Calculated properties

[HSE06 on r2SCAN geometries] InGaZnO4 (amorphous, low density, 4.75 g/cm³), O atom (bonded to 3 In and 1 Zn at 2.04 to 2.31 Å), quenched structure 7, no defects (remark: such values missed their lab check; a learned potential made the glass): nuclear quadrupole coupling constant C_Q of ¹⁷O = 4.75 MHz
[r2SCAN ΔSCF on r2SCAN+rVV10 geometries] bare (0001)-oriented ruthenium surface, C atom (in CH3; bonded to 3 H, and to 3 Ru of the surface; one of 2 alike) of reacted InMe3 (split into CH3In (on Ru) and 2 × CH3 (on Ru)), surface coverage 0.99 nm⁻² (remark: its lab check passed, but had no case like this; other products may be lower): C 1s core-level binding energy relative to EF (calibrated against one experimental peak) = 284.16 eV
[RPBE//r2SCAN+rVV10] otherwise H-saturated Si(110), reaction SiHCl3(g) → SiHCl2* + Cl* (dissociative adsorption) at two bonded surface atoms (bare Si and bare Si), A = 1.25 nm² per surface cell (remark: not checked against measurements): adsorption energy before reaction (negative if bound) = 0.22 eV, product energy referenced to the separated reactants = -1.28 eV
[r2SCAN ΔSCF on r2SCAN+rVV10 geometries] dehydrated a-SiO2 surface carrying free OH groups (1.4 per nm²) alongside strained, exposed Si atoms, C atom (bonded to H and 2 C; one of 5 alike) of intact adsorbed PhSH, surface coverage 0.69 nm⁻² (remark: its lab check passed, but had no case like this; one small patch, and a learned potential made the glass; the surface is metastable, as it has a lower form): BE(C 1s) relative to E_vac of the surface prior to adsorption (single-line experimental calibration) = 290.78 eV
[rev-vdW-DF2] H2 adsorbed on Ir(111) precovered with 7.8 F per nm², 1.03 nm² cell (remark: this method missed its lab check on clean surfaces; an adsorbed state may be short-lived): adsorption energy E_ads (negative = bound) = -0.72 eV
[r2SCAN+rVV10] hydroxylated monoclinic HfO2(001) surface with a bridging OH density of 7.6 nm⁻², reaction O-Hf(NMe2)3* + H2O → O-Hf(NMe2)2(OH)* + HNMe2 (co-reactant's ligand exchange; following O-H* + Hf(NMe2)4 → O-Hf(NMe2)3* + HNMe2; the grafted Hf is bonded to two O and one OH of the surface), A = 1.06 nm² per surface cell: zero-point correction to the activation barrier (from an intermediate) = -0.01 eV, ZPE contribution to the saddle-point energy relative to the separated reactants = 0.07 eV, zero-point vibrational contribution to ΔE_ads in the pre-reaction state = 0.15 eV, change in zero-point energy from the separated reactants to the separated products = 0.12 eV
[r2SCAN+rVV10//rev-vdW-DF2] CH3CHOH on F/Mo(110) at an F precoverage of 10.7 atoms/nm², in-plane cell area 1.12 nm² (remark: the same calculation in rev-vdW-DF2 missed its lab check on clean surfaces; the layer rearranges into a higher form than its reference, and a lower one may exist; the layer has a lower arrangement that the search missed): energy of formation from CH4(g), H2O(g) and H2(g) = 1.21 eV, E_ads − E_ads(clean surface), positive if weaker = 0.18 eV
[PBEsol ΔSCF on HSE06 geometries] N-incorporated SiO2 on Si(110), Si atom (bonded to 4 O at 1.61 to 1.63 Å; 1.4 Å into the amorphous SiO2 from the interface) in a stack (remark: atoms' shifts narrowly missed their lab check; one small model of the interface; the frozen core made Si's shifts 12% too large in test molecules; includes this model's interface dipole): Si 2p binding energy shift relative to the average inside the Si layer = 3.44 eV, initial-state contribution to the Si 2p core-level shift relative to the mean line inside the Si = 1.64 eV, final-state part of the Si 2p CLS (vs. Si interior mean) = 1.80 eV